First-principles data

the clean HfN(100) surface (0.81 nm² supercell) was studied in RPBE//r2SCAN+rVV10, where its E_vac − EF equals 2.22 eV. Substitutional nickel in cubic diamond (C) (N_defect = 1e20 cm^-3, charge state +2, free-carrier scattering omitted) was studied in PBEsol (partly with r2SCAN force constants) + T-matrix and Boltzmann transport (remark: the same calculation in r2SCAN missed its lab check on dopants that give free carriers; from a small supercell, whose images affect the defect strongly), where its average phonon-defect scattering rate at 4 THz due to force-constant changes only equals 0.31 ns⁻¹, its average phonon-defect scattering rate at 6 THz due to force-constant changes only equals 1.7 ns⁻¹, its average phonon-defect scattering rate at 8 THz due to force-constant changes only equals 6.9 ns⁻¹, its average phonon-defect scattering rate at 12 THz due to force-constant changes only equals 220 ns⁻¹, its average phonon-defect scattering rate at 16 THz due to force-constant changes only equals 120 ns⁻¹ and its average phonon-defect scattering rate at 24 THz due to force-constant changes only equals 96 ns⁻¹. Within r2SCAN+rVV10, the etch step (*N)SiF3 + Cl(g) → *N• + SiClF3(g) (Cl• breaking the last Si-N back bond, from the Si side; once the site has reacted with 2 HF) on β-Si₃N₄(0001) at a coverage of 6.0 F nm⁻² plus 6.0 NH nm⁻² (1.50 nm² supercell) (remark: this method missed its lab check on barriers; semilocal DFT tends to lower or remove radicals' barriers) is found to have an activation barrier relative to the adsorbed state of 0.62 eV and an energy barrier of the back reaction from the adsorbed products of 0.40 eV. Within PBEsol ΔSCF on r2SCAN+rVV10 geometries, a C atom (in C12H33N4Zr; bonded to 2 H, N and C; one of 4 alike) of reacted Zr(NEtMe)4 (turned into C12H33N4Zr (with H from the slab, on Ga and O)) on OH-terminated amorphous InGaZnO₄ (6.9 OH nm⁻²) (areal coverage of 0.43 per square nanometer) (remark: not checked against measurements; one small patch, and a learned potential made the glass; the surface is metastable, as it has a lower form; other products may be lower) is found to have a ΔBE C 1s vs. C bonded to 2 H, N and C in Zr(NEtMe)4(g) of -0.51 eV.